Calculated properties

## FeCo4Ni8 in C2/m, #12
EAM (force field) results
arithmetic mean of the Voigt and Reuss shear moduli: 73.27 GPa
isotropic Young's modulus in the Voigt–Reuss–Hill (VRH) scheme: 192.7 GPa
ν_VRH: 0.315
longitudinal sound velocity vl (polycrystalline): 5.548 km s⁻¹
aggregate shear-wave velocity VS: 2.883 km s⁻¹
Debye temperature from elastic constants: 431.5 K

## SrGeSe3 in C2/m, #12
r²SCAN results
mean atomic volume: 28 Å³/atom

## VSnPtS6 in Cm
rVV10 results
calculated electronic band gap: 0.0 eV

## Rh3Sn in Pm-3m, #221, substitutional Zn impurity at the Sn site, 11.1% Zn
DFT-LDA results
N(E) within ~0.4 eV of EF: 1.134 states/eV per atom

## La3RhAu, slab model of the (110) surface, about 12 Å thick (on the ordered crystal's own axes), with Lu for the outermost La
HSE results
N(E) within ~0.2 eV of EF: 0.815 states/eV per atom

## Ca6YSe8 in Fm-3m, neutral Se vacancy (5-fold site), 30-atom cell, from the pure elements
rev-vdW-DF2 results
remark: doubtful: it includes the strain energy of another functional's geometry
defect formation enthalpy ΔHf: 1.2 eV

## La6InPb2 in P-62m
r²SCAN results
mean atomic volume: 35 Å³/atom

## TiPdSi in P-62m
PET-MAD-S 1.6 (machine-learned potential) results
arithmetic mean of the Voigt and Reuss shear moduli: 83.15 GPa
isotropic Young's modulus in the Voigt–Reuss–Hill (VRH) scheme: 214.4 GPa
C11: 282.5 GPa
C12: 101.3 GPa
C13: 133.2 GPa
C33: 228.7 GPa

## ZrTiB4 in P6/mmm, #191
DFT-LDA results
remark: doubtful: it includes the strain energy of another functional's geometry
formation energy per atom: -1.1 eV/atom

## Sr2NiF6 in P-3m1, #164
PBEsol+DMFT results
maximum PM-phase persistent d-shell moment: 1.928 Bohr magnetons
maximum equal-time d-shell moment: 1.946 Bohr magnetons

## TaNb2Co9 in R-3m, #166
GGA-PBEsol results
C33: 501.2 GPa
C44: 123.5 GPa
ν_VRH: 0.280
longitudinal sound velocity vl (polycrystalline): 6.487 km s⁻¹
aggregate shear-wave velocity VS: 3.587 km s⁻¹
Debye temperature from elastic constants: 526.6 K

## YScAgCu in F-43m, #216
rev-vdW-DF2 results
remark: doubtful: it includes the strain energy of another functional's geometry
formation energy per atom: -0.3 eV/atom